formula  case  method  remark  Ea from the adsorbed reactant [eV]
reaction Rh(C2H4)2(acac)* → Rh(CH3C(O)CHC(CH2)O)(C2H4)2* + H* on Rh(111) precovered with 10.2 Si per nm²  1.57 nm² cell, acac: acetylacetonate  rev-vdW-DF2  this method missed its lab check on clean surfaces' barriers; the surface itself rearranges; a bond is so stretched that an adsorbate may be little more than its pieces; an adsorbed state may be short-lived  1.11